First-principles data

1. half-Heusler HoAuPb: r²SCAN average atomic basin volume of holmium from Bader analysis 17.8 Å^3, average atomic basin volume of gold from Bader analysis 28.5 Å^3, average atomic basin volume of lead from Bader analysis 30.8 Å^3
2. tetragonal K8CaTe6 in I-42m: r2SCAN+rVV10 average atomic basin volume of potassium from Bader analysis 22.6 Å^3, average atomic basin volume of calcium from Bader analysis 17.8 Å^3, average atomic basin volume of tellurium from Bader analysis 58.0 Å^3
3. orthorhombic RbLiUSe3 in Cmcm: r2SCAN+rVV10 average atomic basin volume of rubidium from Bader analysis 28.3 Å^3, average atomic basin volume of lithium from Bader analysis 3.5 Å^3, average atomic basin volume of uranium from Bader analysis 21.0 Å^3, average atomic basin volume of selenium from Bader analysis 38.8 Å^3
4. Mg4Pd4Pt5 in I4/m: r²SCAN average atomic basin volume of magnesium from Bader analysis 5.2 Å^3, average atomic basin volume of palladium from Bader analysis 18.2 Å^3, average atomic basin volume of platinum from Bader analysis 21.1 Å^3
5. Cs4PbGe3Br12 in Im-3m: r2SCAN+rVV10 average atomic basin volume of cesium from Bader analysis 40.7 Å^3, average atomic basin volume of lead from Bader analysis 23.0 Å^3, average atomic basin volume of germanium from Bader analysis 17.0 Å^3, average atomic basin volume of bromine from Bader analysis 38.6 Å^3
6. Ag3PtCl2F6 in C2/m: r²SCAN average atomic basin volume of silver from Bader analysis 18.5 Å^3, average atomic basin volume of platinum from Bader analysis 12.4 Å^3, average atomic basin volume of chlorine from Bader analysis 25.3 Å^3, average atomic basin volume of fluorine from Bader analysis 13.4 Å^3
7. monoclinic UBr2Cl2 in C2/m: r2SCAN+rVV10 average atomic basin volume of uranium from Bader analysis 19.1 Å^3, average atomic basin volume of bromine from Bader analysis 39.0 Å^3, average atomic basin volume of chlorine from Bader analysis 29.0 Å^3
8. tetragonal Ni7AlP2 in I4/mmm: r²SCAN average atomic basin volume of nickel from Bader analysis 11.8 Å^3, average atomic basin volume of aluminum from Bader analysis 5.4 Å^3, average atomic basin volume of phosphorus from Bader analysis 12.8 Å^3
9. hexagonal La6Ni4RuAl3Sn in P-6m2: r²SCAN average atomic basin volume of lanthanum from Bader analysis 24.4 Å^3, average atomic basin volume of nickel from Bader analysis 20.0 Å^3, average atomic basin volume of ruthenium from Bader analysis 23.2 Å^3, average atomic basin volume of aluminum from Bader analysis 16.3 Å^3, average atomic basin volume of tin from Bader analysis 42.0 Å^3
10. tetragonal Sc12AgIn3 in P4/mmm: r²SCAN average atomic basin volume of scandium from Bader analysis 16.8 Å^3, average atomic basin volume of silver from Bader analysis 37.9 Å^3, average atomic basin volume of indium from Bader analysis 40.3 Å^3
11. orthorhombic Zr2AlSi2 in Immm: r²SCAN average atomic basin volume of zirconium from Bader analysis 15.0 Å^3, average atomic basin volume of aluminum from Bader analysis 10.6 Å^3, average atomic basin volume of silicon from Bader analysis 22.6 Å^3
12. tetragonal CrV2O4 in I4_1/a: r2SCAN+U average atomic basin volume of chromium from Bader analysis 10.9 Å^3, average atomic basin volume of vanadium from Bader analysis 8.0 Å^3, average atomic basin volume of oxygen from Bader analysis 11.9 Å^3
13. monoclinic Se2S in C2: r2SCAN+rVV10 average atomic basin volume of selenium from Bader analysis 26.8 Å^3, average atomic basin volume of sulfur from Bader analysis 24.7 Å^3
14. monoclinic Ca2CrN3 in C2/c: r²SCAN average atomic basin volume of calcium from Bader analysis 12.4 Å^3, average atomic basin volume of chromium from Bader analysis 8.0 Å^3, average atomic basin volume of nitrogen from Bader analysis 16.2 Å^3
15. monoclinic V3TeI4Cl3 in Cm: r2SCAN+U+rVV10 average atomic basin volume of vanadium from Bader analysis 11.1 Å^3, average atomic basin volume of tellurium from Bader analysis 37.3 Å^3, average atomic basin volume of iodine from Bader analysis 40.3 Å^3, average atomic basin volume of chlorine from Bader analysis 29.8 Å^3
16. Rb3NaAg2As2 in Pm: r2SCAN+rVV10 average atomic basin volume of rubidium from Bader analysis 28.7 Å^3, average atomic basin volume of sodium from Bader analysis 12.8 Å^3, average atomic basin volume of silver from Bader analysis 29.8 Å^3, average atomic basin volume of arsenic from Bader analysis 42.0 Å^3